compound  space group  case  functional  remark  result
alpha-aluminum(III) oxide  -  chromium atom occupying an aluminum lattice site, charge +2, spin 1/2, about C1 symmetry, nucleus: Cr with 6 O at 1.68 to 1.98 Å, part of the defect and with the most spin  PBEsol on HSE06 geometries  -  spin density integrated over the atom's Voronoi cell 1.005 electrons
hafnium(IV) oxide (HfO2)  No. 29  silicon atom occupying a hafnium lattice site paired with a silicon atom occupying a hafnium lattice site, charge +1, spin 1/2, about C1 symmetry, nucleus: Si with 5 O at 1.69 to 1.81 Å, part of the defect, 1.81 Å from the atom with the most spin  PBEsol on HSE06 geometries  a lower, rearranged state exists; the electron may be partly the host's own  spin density integrated over the atom's Voronoi cell -0.010 electrons
monoclinic zirconium(IV) oxide  -  carbon atom occupying an oxygen lattice site paired with a magnesium atom occupying a zirconium lattice site, charge -1, spin 1/2, on the O site with 3 Zr at a mean 2.09 Å, about C1 symmetry, nucleus: O with 3 Zr at 2.04 to 2.13 Å, 2.81 Å from the atom with the most spin  r2SCAN on HSE06 geometries  this charge is never the stable one  spin density integrated over the atom's Voronoi cell 0.008 electrons
wurtzite AlN  P63mc  Ge on Al's site next to a vacancy of Al, charge +1, spin 3/2, about Cs symmetry, nucleus: Al with 4 N at 1.87 to 1.89 Å, 1.88 Å from the atom with the most spin, mean of 2 alike  HSE06  -  spin density integrated over the atom's Voronoi cell 0.000 electrons; s contribution to the site's PAW-sphere spin magnetisation -0.003 electrons; integrated p spin density inside the atomic PAW sphere -0.005 electrons; atomic d spin population ρ_d (PAW sphere) 0.004 electrons
zinc-blende InP  F-43m  In on P's site, charge 0, spin 1, about C3v symmetry, nucleus: P with 4 In at 2.55 to 2.56 Å, 8.37 Å from the atom with the most spin, mean of 6 alike  HSE06  -  spin density integrated over the atom's Voronoi cell 0.017 electrons; s contribution to the site's PAW-sphere spin magnetisation 0.001 electrons; integrated p spin density inside the atomic PAW sphere 0.010 electrons
A-lanthanum sesquioxide  -  oxygen vacancy paired with a hydrogen interstitial, charge -3, spin 1, on the O site with 4 La at a mean 2.39 Å, about C3v symmetry, nucleus: La with 7 O at 2.34 to 2.76 Å, 4.02 Å from the atom with the most spin, mean of 6 alike  PBEsol on HSE06 geometries  not fully relaxed  spin density integrated over the atom's Voronoi cell 0.006 electrons
C  Fd-3m  Mo on C's site, charge +1, spin 1/2, about C2v symmetry, nucleus: C with 4 C at 1.50 to 1.56 Å, 2.57 Å from the atom with the most spin, mean of 4 alike  r2SCAN on HSE06 geometries  -  spin density integrated over the atom's Voronoi cell 0.019 electrons
diamond cubic Si  Fd-3m  Te on Si's site next to interstitial O, charge +1, spin 1/2, about Cs symmetry, nucleus: Si with 4 Si at 2.35 to 2.36 Å, 5.75 Å from the atom with the most spin, mean of 2 alike, the higher in isotropic coupling's size of 2 such  DD-PBE0 on HSE06 geometries  probably depends on the cell's size  spin density integrated over the atom's Voronoi cell 0.006 electrons
4H-carborundum  -  scandium atom occupying a silicon lattice site paired with a silicon antisite on the carbon site, 4H polytype, charge 0, spin 1/2, on the quasi-cubic site of C and the quasi-cubic site of Si, about C3v symmetry, nucleus: C with 3 Si at 1.82 to 1.86 Å and 1 Sc at 2.07 Å, 3.22 Å from the atom with the most spin, mean of 3 alike  r2SCAN on HSE06 geometries  -  spin density integrated over the atom's Voronoi cell 0.029 electrons
zinc-blende boron nitride  -  magnesium atom occupying a boron lattice site paired with a magnesium atom occupying a boron lattice site, charge -1, spin 1/2, about C2v symmetry, nucleus: B with 4 N at 1.46 to 1.60 Å, 1.46 Å from the atom with the most spin, mean of 2 alike  HSE06  -  spin density integrated over the atom's Voronoi cell -0.008 electrons; s contribution to the site's PAW-sphere spin magnetisation -0.004 electrons; integrated p spin density inside the atomic PAW sphere -0.014 electrons
tetragonal rutile tin(IV) oxide  -  indium atom occupying a tin lattice site, charge 0, spin 1/2, about Cs symmetry, nucleus: Sn with 6 O at 2.06 to 2.08 Å, 4.78 Å from the atom with the most spin, mean of 2 alike  PBEsol on HSE06 geometries  -  spin density integrated over the atom's Voronoi cell -0.001 electrons
zinc-blende gallium monoarsenide  -  tungsten interstitial, charge +2, spin 1, about C3v symmetry, nucleus: Ga with 4 As at 2.40 to 2.55 Å and 1 W at 2.56 Å, 2.56 Å from the atom with the most spin  DD-PBE0 on HSE06 geometries  -  spin density integrated over the atom's Voronoi cell 0.008 electrons
sinoite (disilicon dinitride oxide)  -  aluminum atom occupying a silicon lattice site paired with an oxygen antisite on the nitrogen site, charge +1, spin 1/2, about C1 symmetry, nucleus: Si with 1 O at 1.60 Å and 3 N at 1.70 to 1.76 Å, 1.76 Å from the atom with the most spin  HSE06  -  spin density integrated over the atom's Voronoi cell -0.006 electrons; s contribution to the site's PAW-sphere spin magnetisation -0.003 electrons; integrated p spin density inside the atomic PAW sphere -0.009 electrons
zinc-blende SiGe  F-43m  Sn on Ge's site next to a vacancy of Si, an ordered alloy, charge -1, spin 1/2, about Cs symmetry, nucleus: Si with 4 Ge at 2.39 to 2.41 Å, 2.41 Å from the atom with the most spin, mean of 2 alike  PBEsol on HSE06 geometries  sensitive to the k-mesh  spin density integrated over the atom's Voronoi cell 0.030 electrons
HfZrO4  Pc  Ta on Hf's site, polar orthorhombic phase, Hf and Zr in alternate (001) planes, charge 0, spin 1/2, about C1 symmetry, nucleus: Hf with 7 O at 2.03 to 2.27 Å, 3.77 Å from the atom with the most spin  HSE06  -  spin density integrated over the atom's Voronoi cell 0.005 electrons; atomic d spin population ρ_d (PAW sphere) 0.004 electrons
zircon (ZrSiO4)  -  oxygen vacancy paired with an oxygen vacancy, charge -1, spin 1/2, about C2 symmetry, nucleus: O with 1 Si at 1.62 Å and 2 Zr at 2.13 to 2.26 Å, 3.96 Å from the atom with the most spin, mean of 2 alike  r2SCAN on HSE06 geometries  this charge is never the stable one  spin density integrated over the atom's Voronoi cell 0.019 electrons